Calculated properties

crystal	system	method	remark	result
Ir_2/α-cristobalite SiO2(101), F coverage 4.9 per nm²	lowest form found, unreacted with the surface	HSE06+D3(BJ)//r²SCAN+rVV10	the same calculation in r2SCAN+rVV10 missed its lab check; rests on an intact structure that is metastable against reacting with the surface	Eb/n relative to isolated gas-phase atoms (positive = bound) 2.13 eV
hydroxyl-covered α-Al2O3(0001) surface bearing 15.3 bridging OH groups nm⁻²	reaction O-H* + ZrCl4 → O-ZrCl3* + HCl (first ligand exchange), 1.37 nm² cell	HSE06-D3(BJ)//r²SCAN+rVV10	not checked against measurements; other bonds change too	energy change on going from the separated reactants to the separated products -1.97 eV; energy change from separated reactants to products still adsorbed on the surface -2.68 eV; energy cost of desorbing the gaseous product from the surface 0.71 eV
H-transfer step from adsorbed CH2CN to the Mo(110) surface, CH2CN* → CHCN* + H*	-	rev-vdW-DF2	not checked against measurements	energy of reaction with all species adsorbed separately -0.28 eV
amorphous InGaZnO4 (cooled at 3 K/ps)	Ga atom (neighbours O at 1.79, 1.81, 1.84 and 1.90 Å; nearest metal Ga at 2.94 Å), defect-free, quenched sample 3	r²SCAN ΔSCF	not checked against measurements; a learned potential made the glass	Ga 2p BE shift vs. mean Ga BE of the defect-free film -0.26 eV
strained Si(001)-2x1:Cl (+1.5% in-plane, negative for compression)	reaction SiCl2(g) + Cl* → SiCl3* (insertion in a surface bond) at a surface Si atom, 2.44 nm² cell	ωB97M-V//r²SCAN+rVV10 with a CCSD(T) cluster correction	not checked against measurements	reactant adsorption energy (negative if bound) -0.28 eV; reaction energy from separated reactants to product -1.72 eV
amorphous Si3N4 with 4.3 NH2 and 4.3 NH per nm²	MoO2Cl2 adsorbed on a full inhibitor layer of acetylacetone (enol) (bound by Hacac + NH2* → C5H7O2* + NH3; 3.4 per nm²), less one molecule per cell,, 1.16 nm² cell	transition-state theory on HSE06-D3(BJ)//r²SCAN+rVV10	not checked against measurements; one patch of a glass that a learned potential made; the slab has a lower form; with estimated vibrations	Arrhenius Ea for molecular desorption at 400 °C 0.94 eV; log10 of the first-order rate constant for molecular desorption in s⁻¹ at 250 °C 9.3; log10 of the first-order rate constant for molecular desorption in s⁻¹ at 400 °C 11.4; log10 of the first-order rate constant for molecular desorption in s⁻¹ at 550 °C 12.6
Ru(CH2C(CH)CH2)(CO)3 adsorbed on Ru(0001) precovered with 12.6 O per nm²	1.59 nm² cell	RPBE//rev-vdW-DF2	the same calculation in rev-vdW-DF2 missed its lab check on clean surfaces	ΔEf [Ru(s), CH4(g), H2O(g), H2(g) reference] 14.01 eV
gas-phase reaction cyclo[C(CH2CH3)(SiCl3)CHCHCHCH] → cyclo[C(CHCH3)CHCHCHCH] + SiHCl3	-	ωB97M(2)//PBE0-D3(BJ)	not checked against measurements	298 K enthalpy of reaction 124.6 kJ/mol
amorphous HfO2 with 6.7 OH per nm²	reaction O-H* + Ru(EtCp)2 → O-Ru(EtCp)* + EtCpH (Ru(EtCp)2 = bis(ethylcyclopentadienyl)ruthenium) at a full inhibitor layer of butanethiol (bound by BuSH + OH* → C4H9S* + H2O; 3.3 per nm²), less one molecule per cell,, 1.19 nm² cell, gas at 10 Pa	transition-state theory on rev-vdW-DF2//r²SCAN+rVV10	not checked against measurements; a lower path may exist; one patch of a glass that a learned potential made; with estimated vibrations	activation energy of the reaction from the adsorbed state, from the local Arrhenius slope at 250 °C 2.22 eV; log10 k_fwd (k_fwd in s⁻¹, adsorbed reactant) at 250 °C -8.9; log10 of the reverse rate constant in s⁻¹ at 250 °C 4.7; log₁₀ of the forward reaction rate per surface site (s⁻¹) at 250 °C, back reaction ignored -14.5
the aqueous cleavage of the In-O bond of In(OH)F(H2O)-OIn(OH)2(H2O) (a cluster model of In2O3) by HF	3 further explicit waters, etchant at 1 mol/L, a path on which the metal first binds the new group	ωB97M-V/C-PCM//B3LYP-D4	this method missed its lab check; the change with temperature is unreliable; the metal has fewer neighbors than in many solids, so may react far more easily than its film; the metal may hold too few waters; ωB97M-V's barriers on metals are below measured ones; forms with a further bridge, which can be much lower, were left out	log10 of the pseudo-first-order Eyring rate constant per bond in s⁻¹ at 80 °C and 1 mol/L etchant 5.2
Cu2O(100) with 5.6 bridging OH per 100 Å² (model for the native oxide on copper)	reaction [C2H3O2]* + MoCl5 → Cl* + [C2H3O2]MoCl4* at a full inhibitor layer of acetic acid (bound by AcOH + OH* → C2H3O2* + H2O; 5.6 per nm²), 1.43 nm² cell	optB88-vdW//r²SCAN+rVV10	not checked against measurements; its electronic state is in doubt; the top may be a constrained point on the way into the layer	apparent barrier (transition state vs. separated reactants) -0.37 eV
orthorhombic (Pca2_1) Hf0.5Zr0.5O2(001) ferroelectric capacitor with O-terminated IrO2(100) electrodes at zero bias	8 cation planes thick, ordered alloy, rutile IrO2 strained to fit the film, abrupt single-domain model, polarization counted from cubic fluorite, polarized from bottom to top, with one O vacancy in the outermost layer at the bottom interface, one per 79 Å², neutral cell, planes counted from the interface that the polarization points away from	r²SCAN+rVV10	not checked against measurements; the film became distorted at an interface	band shift ΔE in cation layer 7 (defective minus pristine, Fermi levels aligned) -0.13 eV; band shift ΔE in cation layer 8 (defective minus pristine, Fermi levels aligned) -0.08 eV